First-principles data

When Ti solute at the Σ9 (111)/(-1-15)[1-10] asymmetric tilt GB in fcc Cu (Γ = 1/1.00 atoms/nm²) is calculated with RPBE (remark: only its sign in r2SCAN was checked against measurements), the change in Griffith work of interfacial separation per solute atom (Rice-Wang, negative if embrittling), solute kept at the site where cleavage finds it is 0.64 eV.
When ruthenium at the coincidence-lattice interface of molybdenum (110) with the (0001) face of β-phase Si<sub>3</sub>N<sub>4</sub> (one impurity atom per 1.05 nm², near-coincidence match of 15:2 surface cells, in-plane rotation 19.5°, misfit accommodated by straining Si<sub>3</sub>N<sub>4</sub> 3.6% and 1.5%) is calculated with PBEsol (remark: the same calculation in r2SCAN missed its lab check; an idealized interface, with no sites tried inside the Si3N4; the fracture surfaces are metastable), the Rice-Wang ΔW<sub>sep</sub> per solute, solute retained on the cleaved Mo surface (< 0 embrittling) is 0.75 eV.
We ran RPBE on Cu substituting for Si at the Σ5 (310)[001] symmetric tilt grain boundary in fluorite NiSi2 (one solute atom per 0.92 nm²) (remark: not checked against measurements; the fracture surfaces are metastable; the cut leaves faces that lie above the crystal's plain ones) and found that its change in Griffith work of interfacial separation per solute atom (Rice-Wang, negative if embrittling), solute kept at the site where cleavage finds it is 0.87 eV.
When interstitial O at the coincidence interface of B20 CoSi(001) with N-terminated TiN(111) (one solute atom per 1.15 nm², matched at 6:15 surface cells, rotated by 0°, TiN strained by 1.5% and -2.4%) is calculated with r2SCAN (remark: this method missed its lab check; an idealized interface, with no sites tried inside the TiN; may not be fully relaxed; the host has moments that may be an artifact; the interface was relaxed in a higher electronic state), the change in Griffith work of interfacial separation per solute atom (Rice-Wang, negative if embrittling), solute on the CoSi fracture surface is -0.73 eV and the change in interfacial work of separation ΔW<sub>sep</sub> per area, solute on the CoSi side after fracture is -0.10 J/m^2.